DFT results

clean (110) facet of Mo, reaction HexSH → C6H13* + S* + H* (in which further bonds part too; HexSH = hexanethiol), 1.12 nm² cell, gas at 10 Pa by transition-state theory on rev-vdW-DF2//r²SCAN+rVV10 (remark: this method missed its lab check on sticking probabilities; crowded by its periodic images; with estimated vibrations) -> log10 of the rate constant of the reaction from the adsorbed state in s⁻¹ (250 °C) 5.4
NH2/NH-terminated amorphous Si3N4 (4.3 NH2/nm², 4.3 NH/nm²), reaction Mo(CO)6 → MoC6O6(NH2)* (in which the surface's Si-N bond parts, with what it took from the surface in brackets) at a full inhibitor layer of butyltrihydroxysilane (bound by Si(nBu)(OH)3 + NH2* → SiC4H11O3* + NH3; 3.4 per nm²), less one molecule per cell,, 1.16 nm² cell, gas at 10 Pa by transition-state theory on ωB97M-V//r²SCAN+rVV10 (remark: not checked against measurements; its edge-sharing tetrahedra may be unusually reactive; one patch of a glass that a learned potential made; the reference layer relaxed to a lower form; the slab has a lower form; with estimated vibrations) -> log10 of the rate constant of the reaction from the adsorbed state in s⁻¹ (250 °C) -11.4
clean (0001) facet of Ru, reaction Ru(EtCp)2 → C14H17Ru* + H* (by C-H scission; Ru(EtCp)2 = bis(ethylcyclopentadienyl)ruthenium) at a full inhibitor layer of aniline (bound by aniline → C6H6N* + ½ H2; 1.9 per nm²), 1.57 nm² cell, gas at 10 Pa by transition-state theory on optB88-vdW//r²SCAN+rVV10 (remark: not checked against measurements; with estimated vibrations) -> log10 of the rate constant of the reaction from the adsorbed state in s⁻¹ (250 °C) 10.8, log10 of the reverse rate constant in s⁻¹ (250 °C) 6.7, log10 of the reaction probability per collision (250 °C) 0.0
Si(100)-2×1:H, with a single H on every dimer atom, reaction MoCl5 → MoCl5* (in which the surface's Si-Si bond parts), 1.18 nm² cell, gas at 10 Pa by transition-state theory on optB88-vdW//r²SCAN+rVV10 (remark: r2SCAN+rVV10 missed its lab check on sticking probabilities; a spin crossing wasn't calculated; a structure isn't fully relaxed; other bonds change too; with estimated vibrations) -> log10 of the rate constant of the reaction from the adsorbed state in s⁻¹ (250 °C) 2.1
amorphous SiO2 with 4.1 OH per 100 Å² of surface, reaction O-[C3H9Si]* + Hf(OiPr)4 → O-Hf(OiPr)3* + [C3H9Si]OiPr (Hf(OiPr)4 = tetraisopropoxohafnium) at a full inhibitor layer of (dimethylamino)trimethylsilane (bound by SiMe3(NMe2) + H* → SiC3H9* + C2H7N; 2.8 per nm²), 1.45 nm² cell, gas at 10 Pa by transition-state theory on rev-vdW-DF2//r²SCAN+rVV10 (remark: not checked against measurements; an unconfirmed saddle; one patch of a glass that a learned potential made; the slab has a lower form; with estimated vibrations) -> log10 of the rate constant of the reaction from the adsorbed state in s⁻¹ (250 °C) -12.4
amorphous Al2O3 with 7.2 OH per 100 Å² of surface, reaction Hf(OiPr)4 → Hf(OiPr)3* + OiPr* (Hf(OiPr)4 = tetraisopropoxohafnium), 2.22 nm² cell, gas at 10 Pa by transition-state theory on HSE06-D3(BJ)//r²SCAN+rVV10 (remark: r2SCAN+rVV10 missed its lab check on sticking probabilities; a higher saddle may lie on the way; an unconfirmed saddle; includes a surface proton's move; one patch of a glass that a learned potential made; other bonds change too; the saddle may be that of another motion; the slab has a lower form; with estimated vibrations) -> log10 of the rate constant of the reaction from the adsorbed state in s⁻¹ (250 °C) 11.4
amorphous HfO2 with 6.7 OH per nm², reaction [C4H9O3P]H* + Ru(EtCp)2 → [C4H9O3P]Ru(EtCp)* + EtCpH (Ru(EtCp)2 = bis(ethylcyclopentadienyl)ruthenium) at a full inhibitor layer of butylphosphonic acid (bound by BuPO3H2 + OH* → PC4H10O3* + H2O; 3.3 per nm²), less one molecule per cell,, 1.19 nm² cell, gas at 10 Pa by transition-state theory on ωB97M-V//r²SCAN+rVV10 (remark: not checked against measurements; from a constrained structure, not a true saddle; one patch of a glass that a learned potential made; with estimated vibrations) -> log10 of the rate constant of the reaction from the adsorbed state in s⁻¹ (250 °C) -17.7
H/O/TiN(111) with a full O layer on the next-layer N sites and an H:O ratio of 1:3, H sitting on O, reaction O-[C5H13O2Si]* + MoO2Cl2 → O-MoO2Cl* + [C5H13O2Si]Cl at a full inhibitor layer of trimethoxy(propyl)silane (bound by Si(nPr)(OMe)3 + H* → SiC5H13O2* + CH4O; 1.8 per nm²), 1.62 nm² cell, gas at 10 Pa by transition-state theory on optB88-vdW//r²SCAN+rVV10 (remark: not checked against measurements; a surface atom is drawn up, over an unknown barrier; from a constrained structure, not a true saddle; other bonds change too; the adsorbed precursor is ionized, so this holds only at about one per cell; with estimated vibrations) -> log10 of the rate constant of the reaction from the adsorbed state in s⁻¹ (400 °C) 4.0